First-principles data

[r2SCAN on HSE06 geometries] 4H-silicon carbide, Mg-O pair (Mg_Si–O_C), 4H polytype, charge -1, spin 1/2, on the hexagonal site of C and the quasi-cubic site of Si, about Cs symmetry, nucleus: C with 4 Si at 1.88 to 1.90 Å, 3.57 Å from the atom with the most spin: Voronoi spin population of the atom = 0.003 electrons
[DFT (r2SCAN)] amorphous indium-zinc oxide (1:2 In:Zn), O atom (bonded to 1 In and 3 Zn; 3.75 Å from the defect) at an O vacancy (charge +2; the missing O was bonded to 1 In and 3 Zn; nearest metals Zn at 2.5 Å, In at 2.8 Å, Zn at 2.9 Å, Zn at 3.0 Å and Zn at 3.1 Å) (remark: not checked against measurements; a learned potential made the glass; without the cell's charged background, about 0.2 eV higher per unit of positive charge; with the core hole its sign may differ): O 1s binding energy shift without final-state effects, relative to the O average in the defect-free film = -0.06 eV, initial-state chemical shift of the O 1s XPS binding energy from the same atom's defect-free value = -0.07 eV
[optB88-vdW//rev-vdW-DF2] adsorbed CH₃NC(CH₃)NCH₂ on the Al/Cu-terminated (001) facet of the η2 phase of CuAl (lattice parameters a > c > b) (remark: the same calculation in rev-vdW-DF2 missed its lab check): energy of adsorption (negative = exothermic) = -3.78 eV, formation energy relative to CH₄(g), NH₃(g) and H₂(g) = 2.25 eV
[r2SCAN-D4//ωB97X-D3(BJ)] the gas-phase dissociative electron attachment e⁻ + W(CO)5(NCMe) → W(CO)4(NCMe)⁻ + CO, NCMe: acetonitrile (remark: not checked against measurements): Eth (thermochemical, 0 K) = 0.21 eV
[hybrid DFT (HSE06)] alpha-alumina [R-3c, rhombohedral], La-Zr pair (La_Al–Zr_Al), charge -1, spin 1, about C1 symmetry, nucleus: Zr with 6 O at 2.08 to 2.24 Å, part of the defect and with the most spin (remark: hardly checked against measurements for such a metal; the orbital term is left out, and may be large; the isotropic part lacks core polarization): ⁹¹Zr dipolar hyperfine term T (A∥ = a_iso + 2T) = -12.4 MHz
[HSE06 on r2SCAN geometries] amorphous indium-gallium oxide (3:1 In:Ga), H atom (of a hydroxyl; nearest O at 0.986 and 2.05 Å; its O has Ga at 1.97 Å (which has 4 O), In at 2.34 Å (5 O), In at 2.64 Å (6 O)) at an O vacancy holding two H (charge +2; as one H on metal and a hydroxyl; the missing O was bonded to 2 In and 2 Ga; nearest metals Ga at 1.8 Å, In at 2.4 Å, Ga at 2.4 Å, In at 2.4 Å and Ga at 3.4 Å) (remark: such values missed their lab check, which had only other elements; a learned potential made the glass): quadrupolar coupling C_Q(²H) = 0.238 MHz, asymmetry ηQ of the quadrupole coupling tensor = 0.06
[PBEsol on HSE06 geometries] wurtzite GaN [P63mc], Mn on Ga's site next to interstitial F, charge +1, spin 1, about Cs symmetry, nucleus: Ga with 4 N at 1.92 to 1.97 Å, 3.22 Å from the atom with the most spin, mean of 2 alike (remark: may be spin-contaminated; the isotropic part lacks core polarization): Fermi contact term for ⁶⁹Ga = 21.1 MHz, ⁶⁹Ga anisotropic hyperfine parameter b (A∥ = a + 2b) = 1.34 MHz
[r2SCAN+rVV10] α-cristobalite SiO2(101) with 4.9 single silanols per nm², band of the Si-O stretch of OH bonded to Hf and Si (one mode per cell) at the reacting site before the step O-HfCl3* + H2S → O-HfCl2(SH)* + HCl (earlier: HfCl4 binds at O-H and loses Cl as HCl), 1.6 nm² cell: ⟨d⟩ of the stretching bonds = 1.675 angstrom, Cartesian IFC between the bonded atoms in the bond direction = 18.7 eV/Å²
[hybrid DFT (HSE06)] missing nitrogen atom with 2 added hydrogen atoms near the interface of SiO₂ with the polar faces of GaN, 1.3 Å into the GaN from its (0001) gallium-face interface with SiO₂ (interface 1) (remark: one site in one model; the passivant doesn't stay bonded at the defect; the defect moves or rebonds away from this site; its depth differs with its charge; this method missed its lab check): 69Ga isotropic hyperfine interaction at the main spin-bearing atom, charge state +4 = 4433.7 MHz
[r2SCAN+rVV10 with HSE06 band edges] monoclinic arsenic telluride, Ir atom occupying an As lattice site (Ir_As), at the 4i position with 6 Te nearest neighbours, average bond length 2.87 Å, with elemental reservoirs (remark: a lower state may be missing; not checked against measurements): formation energy for EF in the middle of the band gap = -0.81 eV, q minimizing the formation energy E_f(q) at EF = Eg/2 above the VBM = 0.00 e
[r2SCAN+rVV10] substrate-free HfO₂ film 8 cation layers thick, cut parallel to the (201) plane of the antipolar Pbca crystal, orientation given for a 10.0 × 5.2 × 5.0 Å bulk cell, each surface carrying 6 adsorbed H₂O per 74 Å² (remark: the same calculation in HSE06 missed its lab check; some molecules are loosely bound and turn easily; sensitive to the arrangement of H; the k-mesh can miss a band edge): depth of the bulk valence band maximum below the average of the two surface vacuum levels = 6.79 eV
[HSE06+rVV10 on r2SCAN+rVV10 geometries] one Sr atom on free-standing monolayer GaS with one S vacancy in the upper face (remark: not checked against measurements): through-sheet diffusion barrier from above, starting at the landing site = 2.25 eV, through-sheet diffusion barrier from below, starting at the landing site = 2.03 eV
[PBEsol on HSE06 geometries] boron nitride [F-43m, cubic], Mg-H pair (Mg_B–Hᵢ), charge -1, spin 1/2, about C3v symmetry, nucleus: N with 4 B at 1.54 to 1.57 Å, 3.17 Å from the atom with the most spin, mean of 3 alike (remark: this charge is never the stable one): a_iso(¹⁴N) = 7.22 MHz, ¹⁴N anisotropic hyperfine constant b (A∥ = a + 2b) = 0.46 MHz, e²Qq/h (¹⁴N) = -0.51 MHz, Voronoi spin population of the atom = 0.008 electrons
[optB88-vdW//rev-vdW-DF2] cyclo[CH(SiI₃)CHCHCHCH] on ZrSi₂(021), Si-terminated, axes c < a < b (remark: the same calculation in rev-vdW-DF2 missed its lab check): energy of adsorption (negative = exothermic) = -1.75 eV, formation energy relative to HI(g), SiH₄(g), CH₄(g) and H₂(g) = 1.97 eV
[r2SCAN+rVV10] β-phase Si₃N₄ (0001) surface with areal densities of 6.0 NH₂/nm² and 6.0 NH/nm², gain peak (mostly the Mo-N stretch of N bonded to Mo and Si) in the infrared difference spectrum (after less before, reacting groups only, field normal to the surface, 20 cm-1 line width) of the step N-MoF5* + NH3 → N-MoF4(NH2)* + HF (earlier: MoF6 binds at N-H and loses F as HF; one surface proton had also moved), in-plane cell area of 1.5 nm² (remark: not checked against measurements; the product may have lower forms): IR intensity gained per cell (single-line equivalent at equal height) = 150 km/mol
[rev-vdW-DF2] Ir(111) with fcc-site O at one-quarter-monolayer coverage in a (2×2) arrangement, band of the twist of CH2 bonded to C and Ir (mixed with the bend of CH bonded to two C and Pt; one mode per cell) at the reacting site after the step Pt(MeCp)Me3 → C9H15Pt* + H* (Pt(MeCp)Me3 dissociates at a C-H bond of the ring's methyl), in-plane cell area of 1.0 nm² (remark: not checked against measurements; the product may have lower forms): IR intensity per cell with the field normal to the surface = 0.8 km/mol
[DD-PBE0 on HSE06 geometries] MgO [Fm-3m], Li on Mg's site next to a vacancy of Mg, charge -1, spin 1, about C2v symmetry, nucleus: O with 5 Mg at 2.02 to 2.07 Å, 3.06 Å from the atom with the most spin, mean of 2 alike: ¹⁷O A_iso = -4.02 MHz, A_dip(¹⁷O) (A∥ = A_iso + 2A_dip) = -3.45 MHz, ¹⁷O NQCC = 0.87 MHz, Voronoi spin population of the atom = 0.043 electrons
[r2SCAN+rVV10] hydroxylated TiO₂ (anatase) (001), 4.7 terminal OH/nm^2, reaction O-H* + Ta(NMe2)5 → O-Ta(NMe2)4* + HNMe2 (first ligand exchange), A = 1.28 nm² per surface cell (remark: charge probably enters the slab's conduction band, so it's sensitive to the k-mesh and method): zero-point correction to E_ads before reaction = 0.02 eV
[RPBE ΔSCF on r2SCAN+rVV10 geometries] adsorbate-free Ru(0001), C atom (bonded to H, 2 C and Zr, and to Ru of the surface) of intact adsorbed ZrCp(NMe2)3, θ = 0.99 nm⁻² (remark: not checked against measurements; partly dissociated, with a bond stretched by over 18%): core-level C 1s binding-energy shift (relative to C bonded to H, 2 C and Zr in gaseous ZrCp(NMe2)3, after adding the adsorbate-free surface's work function) = -0.35 eV
[DFT (r2SCAN)] amorphous indium-gallium oxide (1:5 In:Ga), Ga atom (bonded to 5 O; 2.35 Å from the defect) at interstitial H (charge -1; as H on metal; nearest metals Ga at 1.6 Å, Ga at 2.3 Å, Ga at 2.4 Å, Ga at 2.8 Å and Ga at 3.0 Å) (remark: not checked against measurements; a learned potential made the glass; usually not the lowest form at this charge; without the cell's charged background, about 0.2 eV higher per unit of positive charge; with the core hole its sign may differ): Ga 1s binding energy shift without final-state effects, relative to the Ga average in the defect-free film = -0.34 eV, initial-state chemical shift of the Ga 1s XPS binding energy from the same atom's defect-free value = 0.11 eV
[ωB97X-D3(BJ)] gas-phase ligand exchange WH2Cp2 + AlI3 → WHCp2I + AlHI2: length of the newly formed W–I bond in the first product = 2.77 angstrom, MBO of the newly formed W–I bond in product 1 = 0.82, charge on W in the first product from Hirshfeld population analysis = 0.23 e, d(Al–H) of the new bond in the second product = 1.57 angstrom, second-product Mayer bond order for the newly created Al–H bond = 0.96, Hirshfeld (stockholder) charge on the second product's Al atom = 0.41 e
[PBEsol on HSE06 geometries] HfZrO4 [Pc], C on O's site next to Ga on Hf's site, polar orthorhombic phase, Hf and Zr in alternate (001) planes, charge 0, spin 1/2, on the O site with 2 Hf and 1 Zr at a mean 2.11 Å, about C1 symmetry, nucleus: Ga with 3 O at 1.83 to 1.97 Å and 1 C at 1.90 Å, part of the defect, 1.9 Å from the atom with the most spin (remark: this charge is never the stable one): ⁶⁹Ga nuclear quadrupole coupling eQV_zz/h = -69.8 MHz, Voronoi spin population of the atom = 0.012 electrons
[DFT (LDA)] monoclinic P21/c HfO₂ co-doped with Y (6.25%) and Ta (6.25%) on the cation sublattice, epitaxial constraint: polar phase (001), biaxial strain +2%, orientation of lowest energy for this phase, 1 SQS, Hf₂₈Y₂Ta₂O₆₄ (remark: not checked against measurements): energy relative to the polar o-phase (Pca2_1) film = -75.0 meV per formula unit
[r2SCAN+rVV10] RuAl(110) with 9.0 F per nm² on its terrace, etch step *RuF4 + *F → RuF5(g) (the Ru is an adatom, and takes F from the terrace), 1.00 nm² cell (remark: its electronic state is in doubt; other bonds change too; r2SCAN+rVV10's magnetism here may be an artefact): ZPVE correction to the energy barrier measured from the first point of the pathway = -0.02 eV